First-principles data

According to DFT (PBE), WMoN2 [P6_3/mmc, no. 194] (-0.75% biaxial strain in the (0001) plane) has a lowest optical phonon at the zone centre (negative if imaginary) of 76.69 cm⁻¹. At the DFT (PBEsol) level, Sn3SiGe2 [Imm2, no. 44] (-1% biaxial strain in the (001) plane) shows a lattice constant a of 4.224 Å, a lattice constant b of 4.249 Å, a lattice constant c of 18.47 Å, a density of 5.303 g/cm³, a mean distance to the nearest neighbour of 2.577 Å and a shortest distance from Si to its first shell of neighbours of 2.483 Å. At the SCAN level, GaAl2As3 [P3m1, no. 156] (on the lattice of GaAl2P3) shows a theoretical band gap of 1.53 eV. At the DFT (PBEsol) level, FeNiSi4 [P4/mmm, no. 123] shows a theoretical band gap of 0.00 eV. At the MACE-MPA-0 (machine-learned potential) level, Ba2TiNbO6 [P4/mmm] shows a shear modulus (Hill average) of 87.57 GPa, a Young's modulus (Hill average) of 221.7 GPa, an elastic constant C11 of 285.7 GPa, an elastic constant C12 of 96.84 GPa, an elastic constant C13 of 98.71 GPa and an elastic constant C33 of 263.3 GPa. According to SevenNet-l3i5 (machine-learned potential), Pd2Ni6GeSi3 [Pm, no. 6] has a bulk modulus of 151 GPa. At the DFT (PBEsol) level, SrCaAlTaO6 [F-43m, no. 216] shows a density of 6.221 g/cm³, a mean distance to the nearest neighbour of 2.067 Å, a lattice constant a of 7.724 Å and a mean distance from the Al site to its 6 nearest neighbours of 1.891 Å. According to DFT (PBE), HfTaAlC [P-3m1, no. 164] (+2.4% uniaxial strain along [0001], other dimensions held) has a density of states within about 0.2 eV of the Fermi level of 0.331 states/eV per atom, an energy relative to the unstrained cell of 7.511 meV/atom and a uniaxial stress, positive in tension of 6.300 GPa. At the PBE+U level, Cs2KMnF7 [P4/mbm, no. 127] shows a volume of 20.1 Å³ per atom. At the PBE+D3(BJ) level, GaBNSb [P-6m2, no. 187] (on the lattice of AlBNSb) shows a lowest optical phonon at the zone centre (negative if imaginary) of -255.7 cm⁻¹. According to optB88-vdW, 1T-PtSe2 (-1% biaxial strain in the (0001) plane) (remark: doubtful: it relaxed to a cell whose proportions differ from the given one's by over 8%) has a density of states within about 0.2 eV of the Fermi level of 0.124 states/eV per atom, an energy relative to the unstrained cell of 1.703 meV/atom and a mean in-plane stress, positive in tension of -1.483 GPa. According to HSE06@PBE, AlBN2 [Amm2] has a theoretical smallest direct gap of 4.464 eV.